compound, system, theory, remark, barrier height from the separately adsorbed reactants [eV]
"H transfer from adsorbed H₂O to adsorbed acac, giving Hacac* + OH*, on Mo(110)", "Hacac: acetylacetone (enol), acac: acetylacetonate", r2SCAN+rVV10//rev-vdW-DF2, the same calculation in rev-vdW-DF2 missed its lab check, 0.16
reaction AlH(CH₃)₂Cl* + ScCl₂* → Al(CH₃)₂Cl* + ScHCl₂* on the Al/Sc-terminated Al₃Sc(111) surface, -, RPBE//rev-vdW-DF2, "the barrier may be too low, as DFT didn't follow the whole path; a lower minimum lies just before the saddle", 0.01
surface reaction CCHCHCHC(C)CHC(ads) + O(ads) → CCHC(C)CHCCHC(ads) + OH(ads) on Ru(10-11), -, rev-vdW-DF2, this method missed its lab check, 1.42
elementary step SiN(CH₃)₂* + H* → HN(CH₃)₂* + Si* on NbSi₂(10-12) with Si termination, -, optB88-vdW//rev-vdW-DF2, "the same calculation in rev-vdW-DF2 missed its lab check; the saddle is only one stage's, and another may be higher; DFT didn't follow the whole path", 1.40